First-principles data

## As₂Cs₅Pt [P6₃/mmc]
r2SCAN+rVV10 results
magnetic moment: 0.12 μ_B/atom

## CuO₆RhTe [P3̄1c]
DFT-r2SCAN results
magnetic moment: 0.22 μ_B/atom

## Bi₂Ge₂La₅ [Cmce]
r2SCAN+rVV10 results
magnetic moment: 0.08 μ_B/atom

## F₂MgMn₂O₈P₂ [P1̄]
r2SCAN+U results
magnetic moment: 0.00 μ_B/atom

## AgBa₂O₈P₂ [C2/m]
DFT-r2SCAN results
magnetic moment: 0.00 μ_B/atom

## CaF₈Li₂Pa [I4̄]
DFT-r2SCAN results
magnetic moment: 0.08 μ_B/atom

## Al₃CuZr₂ [R3̄m]
DFT-r2SCAN results
magnetic moment: 0.24 μ_B/atom

## PaPuV2O8 [P1]
r2SCAN+U results
magnetic moment: 0.58 μ_B/atom

## vanadium(III) fluoride (VF₃) [C2/c]
r2SCAN+U results
magnetic moment: 0.50 μ_B/atom

## Ba2LaNpO6 [P21/c]
r2SCAN+U results
magnetic moment: 0.00 μ_B/atom

## ZrNbCo2 [P21/m]
DFT-r2SCAN results
magnetic moment: 0.00 μ_B/atom

## GaRh₅S₈ [F4̄3m]
DFT-r2SCAN results
magnetic moment: 0.14 μ_B/atom

## EuSr₂Te₃ [P3̄m1]
r2SCAN+rVV10 results
magnetic moment: 1.17 μ_B/atom

## PtTe₂V [P2₁/c]
r2SCAN+rVV10 results
magnetic moment: 0.00 μ_B/atom

## Br₆NiRb₂ [Fm3̄m]
r2SCAN+U+rVV10 results
magnetic moment: 0.00 μ_B/atom

## Y2CrB6 [Pbam]
DFT-r2SCAN results
magnetic moment: 0.00 μ_B/atom

## O₄PbTc [P2₁/c]
DFT-r2SCAN results
magnetic moment: 0.17 μ_B/atom

## Ba₂O₉Ti₅ [Pmm2]
r2SCAN+U results
magnetic moment: 0.00 μ_B/atom

## BaLa₃Mn₄O₁₀ [Cc]
r2SCAN+U results
magnetic moment: 0.00 μ_B/atom

## Cr₂MoSi [P4₂/mmc]
DFT-r2SCAN results
magnetic moment: 0.00 μ_B/atom

## Bi₅Ce₂Rh₃ [Cmc2₁]
DFT-r2SCAN results
magnetic moment: 0.02 μ_B/atom

## MgTi4Te8 [R-3m]
r2SCAN+rVV10 results
magnetic moment: 0.17 μ_B/atom

## Fe₃O₁₂P₃Sr [Imma]
r2SCAN+U results
magnetic moment: 0.00 μ_B/atom

## Co₃GeY₂ [P6₃/mmc]
DFT-r2SCAN results
magnetic moment: 0.59 μ_B/atom